When barium indium niobate (Ba<sub>2</sub>InNbO<sub>6</sub>) [No. 225] (ion: H, by: interstitial, directions: 3) is calculated with a learned potential (on structures that it relaxed and DFT didn't), the ML-potential 3D percolation barrier for interstitial H migration is 0.56 eV.
We ran a learned potential (on structures that it relaxed and DFT didn't) on scheelite strontium tungstate (ion: H, by: interstitial, directions: 3) and found that its ML-potential 3D percolation barrier for interstitial H migration is 0.58 eV.
When α-quartz-type FePO4 [P3121] (ion: H, by: interstitial, directions: 3) is calculated with a learned potential (on structures that it relaxed and DFT didn't), the ML-potential 3D percolation barrier for interstitial H migration is 0.29 eV.
We ran a learned potential (on structures that it relaxed and DFT didn't) on ferric arsenate (FeAsO<sub>4</sub>) [No. 152] (ion: H, by: interstitial, directions: 3) and found that its ML-potential 3D percolation barrier for interstitial H migration is 0.27 eV.